Simulation summary

Task: estimate the one-shot HSE06 on r²SCAN+rVV10 orbitals and geometries result for a freestanding (010)-oriented Hf0.5Zr0.5O2 thin film 4 cation layers thick, cut from the ferroelectric orthorhombic Pca2_1 phase (polar axis c, Hf and Zr in alternate planes, with 2 H2O taken up on each face per 27 Å² cell) (remark: not checked against measurements).
Answer: energy relative to the bulk monoclinic (P21/c) phase and free H2O at 0 K 39.6 meV per cation